With r2SCAN ΔSCF, we obtain for a Ga atom (with a share of the trapped electrons; neighbours O at 1.94, 1.94 and 1.96 Å; nearest metal Zn at 2.44 Å; 1.39 Å from the defect) at an O vacancy (charge 0; the missing O was bonded to 1 Ga and 2 Zn; nearest metals Ga at 1.4 Å, Zn at 1.8 Å, Zn at 1.9 Å, Ga at 2.9 Å and Ga at 3.0 Å) in amorphous InGaZnO4 generated with a cooling rate of 3 K/ps (remark: not checked against measurements; a learned potential made the glass) a Ga 2p core-level binding energy shift relative to the Ga average in the defect-free film of -0.59 eV.